DFT results

According to DFT-r2SCAN, the (100) surface of rock-salt BaO in Fm-3m, No. 225 (remark: on (100), N next to Ba, H to Ba and O) has a DFT-r2SCAN reaction barrier for NH3 dissociation from the adsorbed molecular precursor of 0.15 eV and a r2SCAN transition-state energy for NH3 dissociation of -0.33 eV.
According to DFT-r2SCAN, NbMgLi5N4 in Pmmn, No. 59 has an atomic volume of 10.4 Å³ per atom.